Computed values

Task: estimate the r2SCAN+rVV10 result for orthorhombic K2Te3 (space group #62).
Answer: shortest Te–Te bond length 2.85 Å and shortest K–Te distance 3.49 Å

Task: estimate the r2SCAN+rVV10 result for orthorhombic Pb3O2(SO3) (space group #36).
Answer: energy above the convex hull 59 meV per atom, cohesion energy 4.34 eV per atom, volumetric mass density 7.87 g/cc and energy of formation including the spin-orbit interaction -1.292 eV per atom

Task: estimate the r²SCAN result for tetragonal ZrV2Al4 (space group #139).
Answer: ρ × λ (worst axis) 77.1 ×10⁻¹⁶ Ω m²

Task: estimate the r2SCAN+rVV10 result for monoclinic FrEuPS4 (space group #11).
Answer: shortest P–S distance 2.03 Å, shortest Eu–S distance 2.94 Å and shortest Fr–S distance 3.53 Å

Q: What does r²SCAN give for monoclinic Ca3Pd4Ge2 (space group #12)?
A: The σ_abs/V for a small spherical nanoparticle in water at λ = 400–700 nm is 29 μm²/μm³ and the σ_abs/V for a small spherical nanoparticle in water at λ = 700–1350 nm is 4.2 μm²/μm³.

Q: What does HSE06 give for triclinic Bi2O(SO4)2 (space group #2)?
A: The computed band gap is 5.2 eV.

Task: estimate the r²SCAN result for triclinic MgSnP2O7 (space group #2).
Answer: number of 5s electrons per tin atom in filled states 1.8, centre of gravity of the occupied Sn 5s states with respect to the top of the valence band -3.49 eV, number of 5p electrons per tin atom in filled states 1.0, centre of gravity of the occupied Sn 5p states with respect to the top of the valence band -4.52 eV, number of 3p electrons per phosphorus atom in filled states 1.1 and centre of gravity of the occupied P 3p states with respect to the top of the valence band -6.88 eV

Task: estimate the r²SCAN result for monoclinic NaMnHfS4 (space group #8).
Answer: local magnetic moment on Mn 3.76 μ_B and local magnetic moment on Hf 0.04 μ_B

Q: What does HSE06 give for tetragonal Sc2RuSi2 (space group #127)?
A: The computed band gap is 0.0 eV.

Q: What does r2SCAN+rVV10 give for LaZr4Se8 (space group R-3m) (remark: metallic, and in good metals electrons carry most of the heat)?
A: The ratio of bulk modulus to shear modulus is 1.59, the P-wave velocity V_P is 4.17 km/s, the v_t is 2.44 km/s, the average sound velocity is 2.71 km/s, the Debye temperature (Θ_D) is 270 K and the minimum lattice thermal conductivity is 0.56 W/m·K.

Q: What does r²SCAN give for rhombohedral Ba2Pt6GeSb (space group #166)?
A: The PDOS(E_F) of barium 5d orbitals per eV per atom of Ba is 0.27, the PDOS(E_F) of platinum 5d orbitals per eV per atom of Pt is 0.27, the PDOS(E_F) of germanium 4s orbitals per eV per atom of Ge is 0.070, the PDOS(E_F) of germanium 4p orbitals per eV per atom of Ge is 0.42, the PDOS(E_F) of antimony 5s orbitals per eV per atom of Sb is 0.078 and the PDOS(E_F) of antimony 5p orbitals per eV per atom of Sb is 0.16.

Q: What does r2SCAN+rVV10 give for monoclinic Zr2TaTe6 (space group #12)?
A: The number of 5p electrons per tellurium atom in filled states is 4.3 and the occupied Te 5p band center relative to the Fermi level is -3.00 eV.

Q: What does r²SCAN give for monoclinic KSrCuH4 (space group #11)?
A: The dE_g/dP is -14.9 meV/GPa, the computed ∂E_g/∂(ln V) is 0.32 eV, the computed a_V (lowest direct gap) is -0.36 eV and the modulus of hydrostatic compression is 21.8 GPa.

Task: estimate the r2SCAN+rVV10 result for monoclinic K3Y2CrSe6 (space group #12).
Answer: cell volume per atom 27 A^3/atom

Task: estimate the r2SCAN+U shifted to the HSE06 gap result for cubic Cs2TlWF6 (space group #225).
Answer: long-wavelength limit of the optical refractive index n_∞ 1.69, ion-clamped dielectric constant 2.84, n(589 nm) 1.72, Abbe number (ν_d) 25, direct-transition absorption onset at α = 1 × 10⁴ cm⁻¹ 3.08 eV and computed absorption threshold measured from the band-gap energy 0.22 eV

Q: What does HSE06 give for rhombohedral K2YbBe2F8 (space group #166)?
A: The computed band gap is 3.3 eV.

Task: estimate the r²SCAN result for rhombohedral PaPuO4 (space group #166).
Answer: shortest Pa–O distance 2.19 Å and shortest Pu–O distance 2.43 Å

Task: estimate the r2SCAN+rVV10 shifted to the HSE06 gap result for monoclinic KYCuBr5 (space group #15).
Answer: direct-transition absorption onset at α = 1 × 10⁴ cm⁻¹ 3.72 eV, computed absorption threshold measured from the band-gap energy 0.08 eV, direct-transition absorption onset at α = 10 × 10⁴ cm⁻¹ 4.10 eV, direct contribution to the absorption coefficient at 589 nm 0.00 per μm and ideal solar cell efficiency for a 0.5 μm thick absorber with direct absorption only 0.5 %

Task: estimate the r²SCAN result for LaSc5Ag4 (space group P4/mmm).
Answer: ΔH_f -0.2 eV per atom

Task: estimate the r²SCAN result for tetragonal MnRhIr2 (space group #139).
Answer: DOS at E_F with SOC 0.94 per eV per atom and SOC-corrected cohesive energy 5.55 eV per atom

Q: What does r2SCAN+rVV10 give for orthorhombic Cs5Cu3I2Cl6 (space group #63)?
A: The dE_g/dP is 145 meV/GPa, the computed ∂E_g/∂(ln V) is -2.89 eV, the computed a_V (lowest direct gap) is -2.89 eV and the modulus of hydrostatic compression is 19.9 GPa.

Task: estimate the r²SCAN result for tetragonal Rb2Pu2O5 (space group #123).
Answer: energy above the convex hull 127 meV per atom, cohesion energy 5.18 eV per atom, volumetric mass density 7.28 g/cc and energy of formation including the spin-orbit interaction -2.748 eV per atom

Q: What does r2SCAN+rVV10 give for monoclinic Ag2TcF8 (space group #12)?
A: The ΔH_f is -1.8 eV per atom.

Q: What does r2SCAN+U+rVV10 give for orthorhombic K5TiCl8 (space group #65)?
A: The mean Bader charge on potassium atoms is 0.86 e, the mean Bader charge on titanium atoms is 1.94 e and the mean Bader charge on chlorine atoms is -0.78 e.

Task: estimate the r²SCAN result for monoclinic Ti4IrIn (space group #12).
Answer: shortest Ti–Ir distance 2.68 Å and shortest Ti–In distance 2.85 Å

Task: estimate the r²SCAN result for tetragonal Ca2Au4ZnSn3 (space group #115).
Answer: unscreened Drude plasma frequency ħω_p 5.24 eV, lowest plasmon energy 11.15 eV, −ε_1/ε_2 at 633 nm 0.22, opaque-surface solar absorptance α_sol 37 %, daylight transmission at 10 nm thickness 28 % and width of the hyperbolic frequency range 0.00 eV

Task: estimate the r2SCAN+U result for Ba2CaCuMo2F14 (space group C2/c).
Answer: local magnetic moment on Cu -0.74 μ_B and local magnetic moment on Mo 1.69 μ_B

Task: estimate the r²SCAN result for tetragonal Ba2Au3Sn4Ge (space group #115).
Answer: shortest Au–Sn distance 2.73 Å, shortest Sn–Ge distance 2.81 Å and shortest Ba–Au distance 3.65 Å

Task: estimate the r²SCAN result for tetragonal LaMgSi2 (space group #141).
Answer: R(450 nm) 50 %, R(550 nm) 51 %, R(633 nm) 51 % and R(650 nm) 52 %

Task: estimate the r²SCAN result for monoclinic ZnWO4 (space group #14).
Answer: C44 150 GPa, C55 78.7 GPa, C66 125 GPa, C15 28.1 GPa, C25 -19.9 GPa and C35 -30.5 GPa

Task: estimate the r²SCAN result for the 121Sb Mössbauer spectrum of trigonal Ti3CSbN (space group #164).
Answer: isomer shift (IS) at the Sb site relative to InSb -0.02 mm/s, electric quadrupole interaction parameter eQV_zz for antimony 10.57 mm/s, principal EFG component V_zz at the Sb site -24.1 ×10²¹ V/m² and EFG asymmetry parameter η at the Sb site 0.00

Task: estimate the r²SCAN result for monoclinic Mg2Pd3Zn4 (space group #12).
Answer: R(450 nm) 55 %, R(550 nm) 60 %, R(633 nm) 69 % and R(650 nm) 70 %